Calculated properties

CaZn2Sb2 [P-3m1] / AM05 / density of states within about 0.4 eV of the Fermi energy 0.040 states/eV per atom